HSE06 on r²SCAN+rVV10 geometries gives α-PbO2-type TiO2 with 1 Y for Ti and 1 Sb for Ti in 16 formula units (lowest arrangement found, stress-free) (remark: the same calculation in r2SCAN+rVV10 missed its lab check; the rutile cell can't hold a distortion that may lower it; these methods wrongly put other TiO2 phases below rutile; the α-PbO2-type cell's phonons weren't tested) an energy difference ΔE relative to the rutile structure of -28.8 meV per formula unit.
DFT (r2SCAN) gives a Zn atom (neighbours O at 1.95, 1.99 and 2.07 Å; H at 1.62 Å; nearest metal Zn at 2.95 Å; 1.62 Å from the defect) at an O vacancy holding two H (charge 0; as two H on metals; the missing O was bonded to 2 In and 2 Zn; nearest metals Zn at 1.9 Å, In at 2.4 Å, Zn at 2.6 Å, In at 2.8 Å and Zn at 3.0 Å) in amorphous In-Zn-O with In:Zn = 1:2 (remark: such values missed their lab check; a learned potential made the glass) a ⁶⁷Zn quadrupolar coupling constant C_Q of 18.4 MHz and a η (EFG) of 0.68.
hybrid DFT (HSE06) predicts that H_i near the a-Al2O3/bixbyite In2O3(001) interface (2.1 Å into bixbyite In2O3 from interface 1, bonded to 1 O in charge state +1 and to 1 In in charge state -1) (remark: one site in one model; shallow levels aren't counted; its depth differs with its charge) has an equilibrium charge state at any Fermi energy within the band gap of bixbyite-phase In2O3 of 1 e.
harmonic transition-state theory on optB88-vdW//rev-vdW-DF2 gives the elementary step Ta(CH3)3Cl2* → Ta(CH3)2Cl2* + CH3* over the Si termination of TaSi2(10-12) in the presence of preadsorbed chlorine (7.9 atoms/nm²) (supercell area of 1.53 nm²) (remark: the same calculation in rev-vdW-DF2 missed its lab check on clean surfaces' barriers; the surface itself rearranges; the layer rearranges into a lower form than its reference; counts from the reactant's rearranged layer; the top may be too high, as its layer is in a higher form than the reactant's; may include a further rebuilding of the surface; DFT didn't follow the whole path; may be too fast, as any rise to the separated fragments isn't counted) a log10 of the forward rate constant in s⁻¹ at 200 °C of 1.6, a log10 of the forward rate constant in s⁻¹ at 300 °C of 3.2 and a log10 of the forward rate constant in s⁻¹ at 400 °C of 4.4.
DFT (r2SCAN) predicts that Ag (Fm-3m) (tensile axis ∥ [211], all other σ_ij = 0) has a ΔV/V_0 at 1% tensile strain of 0.2 %, a ΔV/V_0 at 2.5% tensile strain of 0.7 %, a ΔV/V_0 at 5% tensile strain of 1.5 % and a ΔV/V_0 at 7.5% tensile strain of 2.4 %.
rev-vdW-DF2 predicts that the reaction Ru(cymene)(chd)* + O* → Ru(cyclo[CH2CHCHCHCHCH])(cymene)* + OH* on Ru(0001) precovered with 7.5 O per nm² (1.59 nm² cell, chd: 1,3-cyclohexadiene, cymene: p-cymene) has a breaking C-H bond distance at the TS of 1.32 Å, a H–O distance in the transition state, forming bond of 1.32 Å, an absolute value of the transition-state imaginary frequency, frozen slab of 1300 cm-1, a net QTAIM charge on the adsorbate in the transition state of 0.23 e and a ZPE correction to E_a,fwd of -0.18 eV.
transition-state theory on rev-vdW-DF2//r²SCAN+rVV10 predicts that the etch step (*Ge)2(*GeH)Ge(OCH3) + HCl(g) → (*Ge)2GeCl(OCH3) + *GeH2 (HCl breaking the Ge-Ge dimer bond) on Ge(100)-(2×1), with one H on each dimer atom (1.28 nm² cell) (remark: r2SCAN+rVV10 missed its lab check on barriers; a proton is already shared or passed in the adsorbed state) has a log10 of the rate constant in s⁻¹ for reaction from the adsorbed state at 25 °C of -9.3, a log10 of the rate constant in s⁻¹ for reaction from the adsorbed state at 250 °C of 0.5 and a log10 of the rate constant in s⁻¹ for reaction from the adsorbed state at 600 °C of 5.7.
LAK on r²SCAN geometries predicts that an In atom (with a share of the trapped electrons; neighbours O at 2.12, 2.14, 2.22 and 2.25 Å; nearest metal In at 3.16 Å; 2.46 Å from the defect) at interstitial H (charge -1; as a hydroxyl; nearest metals In at 2.5 Å, In at 2.7 Å, In at 2.8 Å, In at 2.9 Å and In at 2.9 Å) in amorphous In2O3 (remark: such values missed their lab check, which had only other elements; a learned potential made the glass; it may ionize in a larger cell; metals trap two of the electrons, and in HSE06 such forms are almost never as stable as charge +1; includes a lasting rearrangement of the glass) has a ¹¹⁵In NMR quadrupolar coupling parameter C_Q of -138 MHz and a η (EFG) of 0.57.
rev-vdW-DF2 predicts that an ordered monolayer of the carboxylic acid C13H10O2 (R-COOH → RCOO* + ½ H2, R = biphenyl-4-yl) on bare (110)-oriented tantalum surface (coverage 4.35 molecules nm⁻², 2 per surface cell) (remark: not checked against measurements; a carboxylate has bent over, and binds through its carbon too) has an energy change per molecule on reaction of the gas with the uncoated surface (negative if energy is released) of -3.93 eV and an area-normalised energy of reaction between the uncoated substrate and the vapour (negative when exothermic) of -17.1 eV/nm².
ωB97X-D3(BJ) gives the transition state of the gas-phase ligand exchange SiBr4 + GeH4 → SiHBr3 + GeH3Br (singlet path) a Ge-Br distance (forming bond) of 2.63 Å and a MBO(Ge···Br) for the bond being formed of 0.48.
r²SCAN on r²SCAN+rVV10 geometries gives an unsupported (-111) nanosheet comprising 6 cationic layers of m-ZrO2 (P21/c) (bare slab, 2 La_Zr + 1 V_O per 44 Å² cell, La in the 2nd cation layer) (remark: the same calculation in r2SCAN+rVV10 missed its lab check; includes a move of the O vacancy to the surface) a segregation energy relative to the film center (negative if favorable) of -0.344 eV per La.
HSE06 on r²SCAN geometries predicts that a Ga atom (bonded to 4 O; 2.63 Å from the defect) at interstitial H (charge -1; as a hydroxyl; nearest metals Zn at 2.4 Å, Zn at 2.4 Å, Ga at 2.6 Å, In at 2.7 Å and Ga at 3.0 Å) in amorphous indium gallium zinc oxide with an atomic ratio of In:Ga:Zn = 1:3:6 (remark: such values missed their lab check; a learned potential made the glass; metals trap two of the electrons, and in HSE06 such forms are almost never as stable as charge +1; includes a lasting rearrangement of the glass) has a ⁷¹Ga C_Q of -6.3 MHz.
optB86b-vdW on r²SCAN geometries predicts that Zn on Al's site in RhAl (Pm-3m) (remark: not checked against measurements) has a Zn impurity formation energy, referenced to bulk Zn and bulk Al of 0.80 eV.
ωB97M-V/SMD//B3LYP-D4 with no outer waters gives the aqueous conversion of [Ru(SO4)2(OH)(H2O)3]²⁻ (octahedral, doublet, ligand bound by 2 sulfuryl O) to [Ru(SO4)2(OH)(H2O)2]²⁻ (octahedral, doublet, ligand bound by 3 sulfuryl O) (balanced by liquid water; ligand, in any protonation state: sulfate) (remark: not checked against measurements) a standard Gibbs energy change at 25 °C of 9.1 kJ/mol.
B3LYP-D4/C-PCM predicts that the fourth intermediate in the aqueous cleavage of the Si-N bond of SiF3-NHSi(CH3)3 (a cluster model of SiCN) by H3PO4 (3 further explicit waters, etchant at 1 mol/L, associative path; at this point: adduct) has a Si–N(leaving group) distance of 1.929 Å.
DFT (r2SCAN) gives bulk InSb (F-43m) in which 6.25% of the antimony sites are occupied by silicon (impurity density 9.0×10²⁰ cm⁻³) (neutral dopants in a periodic supercell, undoped r2SCAN+rVV10 lattice parameters) (remark: not checked against measurements) a change in the hole Fermi energy due to spin-orbit coupling (measured down from the valence band edge, rigid-band undoped host, same hole count) of 0.196 eV.
B3LYP-D4/C-PCM gives the first intermediate in the aqueous cleavage of the Si-Si bond of Si(OH)F-Si on an edge of a ten-atom cage cut from silicon and capped with H, as on a (100) face (a cluster model of silicon) by HF with H3O⁺ (3 further explicit waters, etchant at 1 mol/L, its parts already together, associative path; at this point: adduct) a length of the Si–Si bond to the leaving group of 2.348 Å.
G0W0@ωB97X-D3(BJ)//ωB97X-D3(BJ) gives gaseous ZnHI (name: hydridoiodozinc) (remark: not checked against measurements) an ionisation energy of occupied level 2, counted from the highest, degenerate levels grouped of 11.0 eV, an ionisation energy of occupied level 3, counted from the highest, degenerate levels grouped of 12.8 eV, an ionisation energy of occupied level 4, counted from the highest, degenerate levels grouped of 18.0 eV, an ionisation energy of occupied level 5, counted from the highest, degenerate levels grouped of 18.1 eV and an ionisation energy of occupied level 6, counted from the highest, degenerate levels grouped of 20.9 eV.
DD-PBE0 on HSE06 geometries gives Na on Al's site in wurtzite AlN (P63mc) (charge -1, spin 1/2, about Cs symmetry) a total net spin on aluminum atoms of 0.00 electrons, a total net spin on nitrogen atoms of 0.97 electrons and a total net spin on sodium atoms of 0.03 electrons.
ωB97M-V with measured sublimation enthalpies gives the reaction WBr5(g) + 5/4 CH3OH(g) → W(s) + 5/4 CO(g) + 5 HBr(g) (remark: this method missed its lab check) a ΔH_r at 298 K of 1.09 eV.
hybrid DFT (HSE06) predicts that a K-on-Ga substitution (K_Ga) in CuAu-ordered AlGaAs2 (P-4m2) (alloy with an ordered atomic arrangement) (remark: this charge state isn't settled) has a nearest-neighbour K–As distance, charge state -2 of 2.90 Å and an off-centre displacement of the K atom at charge -2 of 0.86 Å.
DFT (PBEsol) predicts that S solute substituting for Rh at the edge dislocation with Burgers vector 1/2⟨110⟩ in Rh (Fm-3m) (Burgers vector b = 1/2⟨110⟩, ξ = ⟨112⟩, glide on (111), linear defect density of 1 per 9.3 Å) has a shortest interatomic distance to S at the core of 2.27 Å, a net charge of S at the dislocation core from Löwdin population analysis of 0.05 e, a distance of the lowest-energy site from the dislocation core centre of 3.6 Å and a Voronoi excess volume of its most favourable core site before segregation of -2.2 %.
optB88-vdW//rev-vdW-DF2 predicts that CHCHC* → CCHC* + H* on Si-terminated HfSi(210) (b < c < a) (remark: the same calculation in rev-vdW-DF2 missed its lab check) has an activation energy (E_a) relative to the adsorbed reactant state of 1.28 eV.
DFT (r2SCAN) gives an O atom (bonded to 2 Ga and 1 Zn; 2.98 Å from the defect) (the higher in shift of 2 such) at an O vacancy holding one H (charge +1; as H on metal; the missing O was bonded to 2 Ga and 1 Zn; nearest metals Ga at 1.9 Å, Ga at 1.9 Å, Zn at 2.3 Å, Zn at 3.6 Å and Zn at 3.7 Å) in amorphous indium gallium zinc oxide with an atomic ratio of In:Ga:Zn = 1:4:1 (remark: not checked against measurements; a learned potential made the glass; without the cell's charged background, about 0.2 eV higher per unit of positive charge; with the core hole its sign may differ) a ΔE_B(O 1s, initial state) with respect to the pristine-film O average of 0.35 eV and an initial-state oxygen 1s core-electron binding energy minus that of the same atom without the defect of 0.34 eV.
binary-encounter-Bethe (BEB) theory on G0W0 levels//ωB97X-D3(BJ) gives gaseous c-C4F7 (name: heptafluorocyclobutyl radical) (remark: not checked against measurements) an electron energy E_max at peak ionization cross section of 115 eV.
HSE06+rVV10 on r²SCAN+rVV10 geometries gives single Sr atom on suspended single-layer 1T-PtSe2 with one V_Se in the top face (remark: not checked against measurements) an energy barrier for penetration through the sheet from above, measured from the landing site of 2.97 eV and an E_a for penetration of the sheet from below, from the landing site of 2.53 eV.
HSE06 on r²SCAN geometries predicts that a Ga atom (bonded to 4 O; 3.00 Å from the defect) at interstitial H (charge +1; as a hydroxyl; nearest metals Zn at 2.2 Å, Ga at 2.5 Å, Zn at 2.5 Å, Zn at 2.9 Å and Ga at 3.0 Å) in amorphous Ga-Zn-O with Ga:Zn = 1:2 (remark: such values missed their lab check; a learned potential made the glass) has a ⁷¹Ga C_Q of -12.8 MHz.
rev-vdW-DF2 predicts that an ordered monolayer of the phosphonic acid C12H24F3O3P (R-PO(OH)2 → RPO3H* + ½ H2, R = 12,12,12-trifluorododecyl) on bare (111)-oriented iridium surface (coverage 3.14 molecules nm⁻², 1 per surface cell) (remark: not checked against measurements) has a φ (uncoated substrate) of 5.79 eV.
BEEF-vdW on rescaled rev-vdW-DF2 geometries predicts that Ti_Ni in NiAl(100) (Al-terminated, site depth 4.3 Å) (remark: the same calculation in rev-vdW-DF2 missed its lab check on pure metals; the clean slab may be magnetic) has a ΔE for host + Ti(s) → host with Ti replacing one Ni + Ni(s, ferromagnetic) of 1.85 eV.
rev-vdW-DF2 gives the band of the bend of OH bonded to Si (mixed with the Si-O stretch of OH bonded to Si; one mode per cell) at the reacting site before the step O-Hf(OMe)3* + H2S → O-Hf(OMe)2(SH)* + MeOH (earlier: Hf(OMe)4 monomer binds at O-H and loses OMe as MeOH) on (101) surface of α-cristobalite SiO2 with 4.9 Q³ silanols/nm² (1.6 nm² surface cell) (remark: such values missed their lab check in r2SCAN+rVV10) a harmonic vibrational wavenumber ν̃ of 882 cm-1.
r²SCAN on r²SCAN+rVV10 geometries gives the reaction Si-O + NH3 → Si-NH2 + H-O of one molecule with one Si-O bond in CaMgSi2O6 with an amorphous structure (at one 1.6 Å bond picked as typical, with the attacked Si bonded to 4 O, and the leaving O to 1 Si, 1 Mg and 1 Ca at angles of 118° and 144° to the bond) (remark: barely checked against measurements; a learned potential made the glass; other bonds change too; probably about 0.2 eV too low, to judge by coupled cluster on molecules; the search is unsure in glasses with a metal; leaves out any barrier to the bond's final parting) a transition-state energy relative to the gas-phase molecule and pristine glass of 2.30 eV.
HSE06 ΔSCF on r²SCAN geometries predicts that a Ca–Cu defect pair (Ca_Al–Cu_i) in α-Al2O3 (R-3c) (charge 0, atom: Cu with 6 O at 2.01 to 2.13 Å and 2 Al at 2.17 to 2.29 Å, part of the defect) (remark: such values missed their lab check, which had only other elements) has a ΔE_B(Cu 2p) relative to Cu_Al (q = -2) of 2.49 eV.